Crystal & Case & Method & Remark & ¹⁷O C_Q [MHz] & η (EFG) \\
\hline
a-InGaZnO4 obtained at a quenching rate of 3 K ps⁻¹ & O atom (bonded to 1 In and 3 Ga; 2.74 Å from the defect) at an O vacancy holding two H (charge +2; as one H on metal and a hydroxyl; the missing O was bonded to 3 In and 1 Zn; nearest metals In at 2.1 Å, In at 2.1 Å, In at 2.6 Å, Zn at 2.7 Å and Ga at 3.2 Å) & r²SCAN & such values missed their lab check; a learned potential made the glass & 1.90 & 0.61 \\